Calculated properties

Compound; Space group; Case; Functional; Remark; Energy relative to the Cm order [meV/atom]
Ge2BiSbTe5; P1; P1 order with 56% unlike pairs; PBE; doubtful: it includes the strain energy of another functional's geometry; -1.851
ordered Ga0.5Al0.5As; Cm; -; WC; doubtful: it includes the strain energy of another functional's geometry; -0.681
Y2HfTiO7; C2/m; ordering with C2/m symmetry, 100% of pairs unlike; r2SCAN; doubtful: it includes the strain energy of another functional's geometry; 0.122
ordered ZnTe0.75S0.25; Cm; ordering with P1 symmetry, 46% of pairs unlike; PBEsol; -; -9.157
ordered W0.5Mo0.5N; Pnnm; -; PBEsol; doubtful: it includes the strain energy of another functional's geometry; 5.407
ordered InSb0.5As0.5; P1; -; PBE+D4; -; 1.328
In5NP3As; Cc; ordering with Cc symmetry, 47% of pairs unlike; PBEsol; doubtful: it includes the strain energy of another functional's geometry; 0.045
NbWCN; Fdd2; -; r2SCAN+SOC; doubtful: it includes the strain energy of another functional's geometry; 0.077
ScInN2; P4/mmm; -; PBEsol; -; 16.54
Ga3PAs2; Cc; -; PBEsol; -; -2.713
Li3PSeS3; Amm2; -; RPBE; doubtful: it includes the strain energy of another functional's geometry; 2.073
ordered W0.375Mo0.625N; P-3m1; -; PBEsol; doubtful: it includes the strain energy of another functional's geometry; -1.669
ordered PtSe0.5Te1.5; C2/m; -; WC; doubtful: it includes the strain energy of another functional's geometry; -2.310
YScN2; R-3m; -; PBEsol; -; -7.972
GST; P1; ordering with P1 symmetry, 50% of pairs unlike; r2SCAN; doubtful: it includes the strain energy of another functional's geometry; -2.433
ordered In0.75Al0.25P0.75As0.25; Amm2; -; PBE; doubtful: it includes the strain energy of another functional's geometry; 0.735
ordered Mg0.5Zn0.5O; P3m1; -; PBEsol+D3(BJ); -; 2.231
ordered In0.25Ga0.5Al0.25Sb; P1; ordering with P1 symmetry, 56% of pairs unlike; r2SCAN; -; 0.869
ordered Al0.25Ga0.75As0.5Sb0.5; P1; ordering with P1 symmetry, 46% of pairs unlike; LDA; doubtful: it includes the strain energy of another functional's geometry; -9.575
Sc2GeSiO7; C2/m; ordering with C2/m symmetry, 0% of pairs unlike; LDA; doubtful: it includes the strain energy of another functional's geometry; 3.162
SnC8Si; P1; P1 order with 60% unlike pairs; GFN1-xTB (tight binding); -; 26.86
ordered In0.2Ga0.6Al0.2N; P1; ordering with P1 symmetry, 60% of pairs unlike; PET-OMAD-S (machine-learned potential); -; 11.22
ordered Cd0.25Zn0.75O; P1; ordering with P1 symmetry, 42% of pairs unlike; PBEsol; -; -0.002
ZnCd3S3Se; P1; P1 order with 46% unlike pairs; SevenNet-0+D3(BJ) (machine-learned potential); -; 0.243
ordered ZnS0.5Se0.25Te0.25; P1; ordering with P1 symmetry, 58% of pairs unlike; HSE03; doubtful: it includes the strain energy of another functional's geometry; 5.944
ordered Mg0.25Cd0.5Hg0.25S; P1; ordering with P1 symmetry, 67% of pairs unlike; PBE+D3(BJ); doubtful: it includes the strain energy of another functional's geometry; -1.088
PbSiGe2; Pm; ordering with P1 symmetry, 67% of pairs unlike; PBE; -; 26.40
ordered Mg0.25Cd0.25Zn0.5O; P1; ordering with P1 symmetry, 47% of pairs unlike; PBEsol+D3; doubtful: it includes the strain energy of another functional's geometry; -7.466
GeSiN2O; P1; ordering with P1 symmetry, 52% of pairs unlike; PW91; doubtful: it includes the strain energy of another functional's geometry; -1.742
Sc3Al2InN6; P-1; P-1 order with 43% unlike pairs; PBE0; doubtful: it includes the strain energy of another functional's geometry; -3.311
ordered AlP0.5As0.5; R3m; -; GFN1-xTB (tight binding); -; 1.894
SnGeBi2Te5; P1; ordering with P1 symmetry, 56% of pairs unlike; PBEsol; -; -0.510